First-principles data

When ReMoWO9 (P3m1) is calculated with TPSS (remark: doubtful: it includes the strain energy of another functional's geometry), the ΔH_mix relative to ReW2O9 (P-3m1) and ReMo2O9 (P-3m1) is -0.174 meV per atom.